Crystal	Space group	Case	Theory	Remark	Phononic thermal conductivity at 300 K with 1 × 10¹⁷ defects per cubic centimeter [W/mK]	Lattice thermal conductivity at 300 K for a defect concentration of 1 × 10¹⁸ cm⁻³ [W/mK]	Lattice thermal conductivity at 300 K for a defect concentration of 1 × 10¹⁹ cm⁻³ [W/mK]	Lattice thermal conductivity at 300 K for a defect concentration of 1 × 10²⁰ cm⁻³ [W/mK]
4H-SiC	P63mc	Rh on Si's site, 4H polytype, hexagonal (h) Si site, charge +1, no free-carrier scattering, averaged over directions	HSE06 (partly with r2SCAN force constants) + T-matrix and Boltzmann transport	the same calculation in r2SCAN missed its lab check on dopants that give free carriers; the defect's scattering is probably a little low; from a small supercell, whose images affect the defect strongly	466	432	336	181